First-principles data

compound & space group & case & method & remark & density of electronic states g(E) within roughly 0.2 eV on either side of the Fermi level [states/eV per atom] \\
\hline
pyrite-type CoTe2 & - & (110) surface plane, film 4.4 angstroms in thickness & DFT-PBE & - & 0.920 \\
W & Pm-3n & (111) surface plane, film 4.0 angstroms in thickness & DFT-PBEsol & - & 1.485 \\
LaCu2 & P6/mmm & (11-20) surface plane, film 4.3 angstroms in thickness & PBE+D4 & - & 1.044 \\
PtBi2 & I4/mmm & (100) surface, 6.8 Å film & DFT-PBEsol & - & 0.557 \\
Ni2AlAs & Pmc21 & - & DFT-PBE & - & 0.383 \\
ZrTiSi4 & Pmmn & (010) surface plane, film 5.4 angstroms in thickness & DFT (r2SCAN) & doubtful & 0.446 \\
LaCu2Si2 & I4/mmm & (100) surface plane, film 4.2 angstroms in thickness & DFT (r2SCAN) & - & 0.382 \\
η2-AlCu & C2/m & (100) surface, 18.9 Å film & DFT-PBE & - & 0.258 \\